Formula; Case; Method; Remark; O 1s core-level binding energy shift relative to the O average in the defect-free film [eV]
non-crystalline InGaZnO4; "O atom (neighbours Ga at 1.83 Å (which has 4 O), Ga at 1.92 Å (3 O), In at 2.18 Å (6 O); 3.03 Å from the defect) at an O vacancy holding one H (charge -1; as H on metal; the missing O was bonded to 2 Ga and 1 Zn; nearest metals Ga at 1.6 Å, Zn at 1.6 Å, Ga at 1.9 Å, Zn at 3.6 Å and Ga at 3.8 Å)"; LAK ΔSCF on r2SCAN geometries; "not checked against measurements; a learned potential made the glass; metals trap two of the electrons, and in HSE06 such forms are almost never as stable as charge +1; includes a lasting rearrangement of the glass; without the cell's charged background, about 0.2 eV higher per unit of positive charge"; -0.12